Computed values

r2SCAN+rVV10 predicts that the hexagonal Cd(10-10)/Nowotny–Juza LiZnN(110) interface (remark: this method failed a lab check: work of separation) has a work per unit area to separate the interface into two free surfaces of 1.08 J m-2. r2SCAN+rVV10 with HSE06 band edges predicts that a rhombohedral In6WO12(11-20)/tetragonal Cs2HgO2(001) junction has a barrier height for holes going from In6WO12 to Cs2HgO2 of -0.439 eV and a barrier height for electrons going from Cs2HgO2 to In6WO12 of -0.127 eV.